{"formula": "ZnTi2(PO4)3", "sg": "R-3c", "xc": "r2SCAN+U", "formation energy [eV per atom]": -2.69}
{"formula": "PdSbSe4", "sg": "C2/m", "xc": "r2SCAN+rVV10", "mean Bader charge (Pd) [e]": 0.32, "mean Bader charge (Sb) [e]": 1.13, "mean Bader charge (Se) [e]": -0.36}
{"formula": "ZrAuAl", "sg": "P-6m2", "xc": "r2SCAN meta-GGA", "interband ε2 (0.5 eV)": 0.52, "interband ε2 (0.75 eV)": 6.0, "interband ε2 (1 eV)": 29, "interband ε2 (1.25 eV)": 22, "interband ε2 (1.5 eV)": 18, "interband ε2 (2 eV)": 20}
{"formula": "ordered Rb1.5Li0.5CrO4", "sg": "P-3m1", "xc": "r2SCAN meta-GGA", "electron mass (in the ab plane) [m_e]": 12, "electron mass (along c) [m_e]": 6.8}